With HSE06 ΔSCF on r²SCAN+rVV10 geometries, we obtain for a surface Zn atom (bonded to 3 O, and to O of the adsorbate; 1.4 Å below the adsorbate-free surface's top heavy atom) beside the adsorbed product of the step O-H* + MoO2Cl2 → O-MoO2Cl* + HCl on (0001)-oriented wurtzite-phase ZnO, surface-hydroxylated to 5.6 bridging OH groups/nm² (coverage 0.92 × 10¹⁴ cm⁻²) (remark: its lab check passed, but had no case like this; the slab has an unscreened polarization field; the slab's own field lowers the top's lines by roughly 0.2 eV against the substrate's; the product may have lower forms) a Zn 2p3/2 binding energy shift relative to the substrate peak of 0.34 eV.